Simulation summary

According to DFT-PBE, wolframite InNbO4 (+3.6% shear strain between [001] and [010]) has a mean electron mass of 1.13 m_e.
According to DFT (LDA), Ge2ZrTiO6 (P4mm, #99) has a mean electron mass of 0.44 m_e.
At the MS2 level, TaNbS5 (Pmn21, #31) (remark: doubtful) shows a mean electron mass of 0.95 m_e.
At the optB88-vdW level, Mg2Cd3O5 (Imm2, #44) (on the lattice of Mg2Zn3O5) shows a mean electron mass of 0.20 m_e.